Computed values

tetragonal TiIr$_2$Cu [P4/mmm], $\mathrm{Va_{Ti}}^{0}$ center, periodic cell with 32 atoms; r²SCAN+SOC; density of states within about 0.4 eV of the Fermi level 0.805 states/eV per atom
SrPt2Cd4 [P42/mnm], neutral Sr vacancy, 28-atom cell; PBEsol; density of states within about 0.4 eV of the Fermi level 0.372 states/eV per atom
orthorhombic Ba$_4$Zn$_3$Ge [Pmm2], $\mathrm{Zn_{Ge}}^{0}$ center, periodic cell with 32 atoms; r2SCAN; density of states within about 0.4 eV of the Fermi level 0.830 states/eV per atom
trigonal Nb$_2$C [P$\bar{3}$m1], $\mathrm{O_{C}}$ center, site fraction 1/9; BEEF-vdW; density of states within about 0.4 eV of the Fermi level 0.467 states/eV per atom